First-principles data

## Y4NBr3Cl2 in C2/m
r²SCAN+rVV10 results
modulus of the chlorine nuclear quadrupole coupling e²Qq/h: 3.34 MHz
max. NQR freq. (Cl): 1.86 MHz

## Na6InBr8 in Fm-3m
r²SCAN+rVV10 results
modulus of the indium nuclear quadrupole coupling e²Qq/h: 0.635 MHz
max. NQR freq. (In): 0.106 MHz

## Cs<sub>2</sub>Cu<sub>2</sub>TiSe<sub>4</sub> in P4<sub>2</sub>/mcm
r²SCAN+rVV10 results
modulus of the copper nuclear quadrupole coupling e²Qq/h: 8.46 MHz
max. NQR freq. (Cu): 4.29 MHz
Ti-site V<sub>zz</sub>: 0.80 ×10²¹ V/m²
asymmetry parameter η of the Ti EFG tensor: 0.00
modulus of the titanium nuclear quadrupole coupling e²Qq/h: 4.76 MHz
max. NQR freq. (Ti): 1.02 MHz

## Sc<sub>3</sub>MgN in P2<sub>1</sub>/m
r2SCAN results
modulus of the nitrogen nuclear quadrupole coupling e²Qq/h: 0.172 MHz
max. NQR freq. (N): 0.129 MHz

## wesselsite (SrCuSi<sub>4</sub>O<sub>10</sub>)
r²SCAN+U results
modulus of the copper nuclear quadrupole coupling e²Qq/h: 42.8 MHz
max. NQR freq. (Cu): 21.4 MHz
Si-site V<sub>zz</sub>: -3.10 ×10²¹ V/m²
asymmetry parameter η of the Si EFG tensor: 0.29

## Gd<sub>2</sub>Zn<sub>2</sub>SbAsO<sub>2</sub> in P4mm
r2SCAN results
modulus of the antimony nuclear quadrupole coupling e²Qq/h: 119 MHz
max. NQR freq. (Sb): 35.6 MHz
As-site V<sub>zz</sub>: 0.03 ×10²¹ V/m²
asymmetry parameter η of the As EFG tensor: 0.00
modulus of the arsenic nuclear quadrupole coupling e²Qq/h: 0.229 MHz
max. NQR freq. (As): 0.115 MHz

## FrAgThS<sub>3</sub> in Cmcm
r²SCAN+rVV10 results
modulus of the thorium nuclear quadrupole coupling e²Qq/h: 1211 MHz
max. NQR freq. (Th): 331 MHz

## CuCoP<sub>2</sub>O<sub>7</sub> in P1
r²SCAN+U results
modulus of the cobalt nuclear quadrupole coupling e²Qq/h: 88.9 MHz
max. NQR freq. (Co): 17.6 MHz

## MgCoNi in Imma
r2SCAN results
modulus of the cobalt nuclear quadrupole coupling e²Qq/h: 51.1 MHz
max. NQR freq. (Co): 10.8 MHz
Ni-site V<sub>zz</sub>: 3.79 ×10²¹ V/m²
asymmetry parameter η of the Ni EFG tensor: 0.59
modulus of the nickel nuclear quadrupole coupling e²Qq/h: 14.9 MHz
max. NQR freq. (Ni): 7.84 MHz

## NbCuZn in I4mm
r2SCAN results
modulus of the copper nuclear quadrupole coupling e²Qq/h: 7.43 MHz
max. NQR freq. (Cu): 3.72 MHz
Zn-site V<sub>zz</sub>: -1.75 ×10²¹ V/m²
asymmetry parameter η of the Zn EFG tensor: 0.00
modulus of the zinc nuclear quadrupole coupling e²Qq/h: 5.17 MHz
max. NQR freq. (Zn): 1.55 MHz

## NbNi<sub>9</sub>Ga<sub>2</sub> in P4/mmm
r2SCAN results
modulus of the gallium nuclear quadrupole coupling e²Qq/h: 1.14 MHz
max. NQR freq. (Ga): 0.568 MHz

## Pd<sub>8</sub>In<sub>2</sub>Sb in C2/m
r2SCAN results
modulus of the antimony nuclear quadrupole coupling e²Qq/h: 112 MHz
max. NQR freq. (Sb): 33.5 MHz

## Ba2BiO4 in I4/mmm
r2SCAN results
modulus of the bismuth nuclear quadrupole coupling e²Qq/h: 113 MHz
max. NQR freq. (Bi): 18.8 MHz

## GdSF in P4/nmm
r2SCAN results
modulus of the sulfur nuclear quadrupole coupling e²Qq/h: 4.52 MHz
max. NQR freq. (S): 2.26 MHz
F-site V<sub>zz</sub>: 1.53 ×10²¹ V/m²
asymmetry parameter η of the F EFG tensor: 0.00

## C14H10BrNS in P-1
r²SCAN+rVV10 results
modulus of the sulfur nuclear quadrupole coupling e²Qq/h: 27.0 MHz
max. NQR freq. (S): 14.7 MHz
Br-site V<sub>zz</sub>: 72.7 ×10²¹ V/m²
asymmetry parameter η of the Br EFG tensor: 0.07
modulus of the bromine nuclear quadrupole coupling e²Qq/h: 543 MHz
max. NQR freq. (Br): 272 MHz

## CsCaYBr<sub>6</sub> in P-31c
r²SCAN+rVV10 results
modulus of the bromine nuclear quadrupole coupling e²Qq/h: 50.4 MHz
max. NQR freq. (Br): 29.0 MHz

## Ca<sub>2</sub>Au<sub>4</sub>Ga<sub>3</sub>Al in P-4m2
r2SCAN results
modulus of the aluminum nuclear quadrupole coupling e²Qq/h: 3.64 MHz
max. NQR freq. (Al): 1.09 MHz

## Nb<sub>10</sub>Ge<sub>6</sub>N in P-31m
r2SCAN results
modulus of the nitrogen nuclear quadrupole coupling e²Qq/h: 0.045 MHz
max. NQR freq. (N): 0.033 MHz

## LaN<sub>2</sub> in C2/c
r2SCAN results
modulus of the nitrogen nuclear quadrupole coupling e²Qq/h: 0.921 MHz
max. NQR freq. (N): 0.879 MHz

## NaCa<sub>3</sub>RhO<sub>6</sub> in R-3c
r2SCAN results
modulus of the calcium nuclear quadrupole coupling e²Qq/h: 2.70 MHz
max. NQR freq. (Ca): 0.571 MHz
Rh-site V<sub>zz</sub>: 14.1 ×10²¹ V/m²
asymmetry parameter η of the Rh EFG tensor: 0.25
O-site V<sub>zz</sub>: 8.93 ×10²¹ V/m²
asymmetry parameter η of the O EFG tensor: 0.33

## BaSrSeF<sub>2</sub> in P4mm
r²SCAN+rVV10 results
modulus of the strontium nuclear quadrupole coupling e²Qq/h: 13.1 MHz
max. NQR freq. (Sr): 2.18 MHz
Se-site V<sub>zz</sub>: 0.136 ×10²¹ V/m²
asymmetry parameter η of the Se EFG tensor: 0.00
F-site V<sub>zz</sub>: 1.09 ×10²¹ V/m²
asymmetry parameter η of the F EFG tensor: 0.08

## NaLi<sub>2</sub>AcAs<sub>2</sub> in P-3m1
r2SCAN results
modulus of the lithium nuclear quadrupole coupling e²Qq/h: 0.028 MHz
max. NQR freq. (Li): 0.014 MHz
Ac-site V<sub>zz</sub>: -1.28 ×10²¹ V/m²
asymmetry parameter η of the Ac EFG tensor: 0.00
As-site V<sub>zz</sub>: 1.01 ×10²¹ V/m²
asymmetry parameter η of the As EFG tensor: 0.00

## LiPtBi<sub>2</sub> in P-3m1
r2SCAN results
modulus of the bismuth nuclear quadrupole coupling e²Qq/h: 104 MHz
max. NQR freq. (Bi): 17.3 MHz

## C16H32CoN2O16P4 in P-1
r²SCAN+rVV10 results
modulus of the cobalt nuclear quadrupole coupling e²Qq/h: 104 MHz
max. NQR freq. (Co): 21.6 MHz